DFT results

Q: What does DD-PBE0 on HSE06 geometries give for Y on Hf's site next to a vacancy of O in HfZrO4 (Pc) (polar orthorhombic phase, Hf and Zr in alternate (001) planes, charge 0, spin 1/2, on the O site with 2 Hf and 1 Zr at a mean 2.11 Å, about C1 symmetry, nucleus: Zr with 6 O at 2.03 to 2.22 Å, with the most spin)?
A: The quadrupole coupling eQVzz/h of ⁹¹Zr is -55.5 MHz and the net spin on the atom (in its Voronoi cell) is 0.271 electrons.

Q: What does DD-PBE0 on HSE06 geometries give for the Cr_Zr defect in baddeleyite (zirconia) (charge +1, spin 1/2, about C1 symmetry, nucleus: Zr with 7 O at 2.06 to 2.31 Å, 3.33 Å from the atom with the most spin) (remark: not checked against measurements)?
A: The quadrupole coupling eQVzz/h of ⁹¹Zr is -32.9 MHz.